{"compound": "δ-hafnium nitride", "system": "(001) slab, slab thickness = 9.1 Å", "method": "rev-vdW-DF2", "remark": "doubtful: it includes the strain energy of another functional's geometry", "specific surface energy [J m⁻²]": 1.95}
{"compound": "wurtzite indium phosphide", "system": "(11-20) slab, slab thickness = 8.4 Å", "experiment": "InP (F-43m): surface energy 0.86 J/m² (single crystal, (110) face, indentation bend fracture)", "method": "r2SCAN", "specific surface energy [J m⁻²]": 0.64}
{"compound": "ScAuGe", "space_group": "P63mc", "system": "(10-10) surface, 11.2 Å film", "method": "r2SCAN", "remark": "doubtful: it includes the strain energy of another functional's geometry", "specific surface energy [J m⁻²]": 1.54}
{"compound": "Mo3InSe3", "space_group": "P63/m", "system": "(10-10) surface, 15.2 Å film", "method": "PBE", "remark": "doubtful: it includes the strain energy of another functional's geometry", "specific surface energy [J m⁻²]": 0.01}
{"compound": "ZrTiSi2", "space_group": "#31", "system": "(100) slab, slab thickness = 7.5 Å", "method": "PBE", "specific surface energy [J m⁻²]": 1.82}
{"compound": "CuIn4", "space_group": "#68", "system": "(110) slab, slab thickness = 11.0 Å", "method": "r2SCAN+rVV10", "remark": "doubtful: it includes the strain energy of another functional's geometry", "specific surface energy [J m⁻²]": 0.75}
{"compound": "B2 LaZn", "system": "(110) slab, slab thickness = 8.0 Å", "method": "PBE+D4", "remark": "doubtful: it includes the strain energy of another functional's geometry", "specific surface energy [J m⁻²]": 0.95}
{"compound": "LiCdO2", "space_group": "#166", "system": "(11-20) slab, slab thickness = 9.6 Å", "method": "MACE-MPA-0 (machine-learned potential)", "specific surface energy [J m⁻²]": 0.79}
{"compound": "Si3CGe2", "space_group": "#156", "system": "(11-20) slab, slab thickness = 3.6 Å", "method": "PBE", "specific surface energy [J m⁻²]": 0.46}
{"compound": "InAlPAs", "space_group": "R3m", "system": "(11-20) surface, 4.1 Å film", "method": "PET-MAD-S 1.6 (machine-learned potential)", "specific surface energy [J m⁻²]": 0.56}
{"compound": "silicon carbide", "space_group": "#187", "system": "(11-20) slab, slab thickness = 10.8 Å", "experiment": "SiC (hexagonal, P63mc): mean surface energy 3 J/m²", "method": "PBEsol", "remark": "doubtful: it includes the strain energy of another functional's geometry", "specific surface energy [J m⁻²]": 1.96}
{"compound": "FeNiSi2", "space_group": "#31", "system": "(010) slab, slab thickness = 10.6 Å", "method": "PBEsol", "remark": "doubtful", "specific surface energy [J m⁻²]": 3.11}
{"compound": "MoCrAl", "space_group": "#107", "system": "(110) slab, slab thickness = 11.0 Å", "method": "PBE", "remark": "doubtful", "specific surface energy [J m⁻²]": 2.15}
{"compound": "Pb4Se3Te", "space_group": "#12", "system": "(100) slab, slab thickness = 14.3 Å", "method": "PET-OMat-S (machine-learned potential)", "remark": "doubtful: the cells may differ in a second way, such as a distortion that only some of them made, so their differences needn't come from the stated change", "specific surface energy [J m⁻²]": 0.36}
{"compound": "Cd2AsCl", "space_group": "#156", "system": "(11-20) slab, slab thickness = 6.6 Å", "method": "WC", "remark": "doubtful: it includes the strain energy of another functional's geometry", "specific surface energy [J m⁻²]": 0.19}
{"compound": "RhCo", "space_group": "#187", "system": "(11-20) slab, slab thickness = 6.6 Å", "method": "PET-OMat-S (machine-learned potential)", "specific surface energy [J m⁻²]": 2.37}
{"compound": "WVO4", "space_group": "#65", "system": "(010) slab, slab thickness = 13.5 Å", "method": "LDA", "specific surface energy [J m⁻²]": 1.20}
{"compound": "TaNbCN", "space_group": "#8", "system": "(010) slab, slab thickness = 7.5 Å", "method": "LDA", "remark": "doubtful: it includes the strain energy of another functional's geometry", "specific surface energy [J m⁻²]": 3.29}
{"compound": "NbSiC2", "space_group": "#186", "system": "(10-10) slab, slab thickness = 5.5 Å", "method": "MACE-MPA-0 (machine-learned potential)", "specific surface energy [J m⁻²]": 1.48}
{"compound": "orthorhombic Cu2GeSe3", "space_group": "Imm2", "system": "(100) surface, 6.0 Å film", "method": "PBEsol", "specific surface energy [J m⁻²]": 0.39}
{"compound": "Ta3CN2", "space_group": "Amm2", "system": "(010) surface, 18.3 Å film", "method": "PBEsol", "specific surface energy [J m⁻²]": 3.48}
{"compound": "rutile magnesium fluoride", "space_group": "#136", "system": "(001) slab, slab thickness = 7.5 Å", "method": "PW91", "remark": "doubtful: it includes the strain energy of another functional's geometry", "specific surface energy [J m⁻²]": 0.97}
{"compound": "Ti2GeSi3", "space_group": "C2", "system": "(100) surface, 6.4 Å film", "method": "SevenNet-0 (machine-learned potential)", "specific surface energy [J m⁻²]": 1.30}
{"compound": "TaW2Mo3", "space_group": "#35", "system": "(010) slab, slab thickness = 9.0 Å", "method": "EAM (force field)", "specific surface energy [J m⁻²]": 2.27}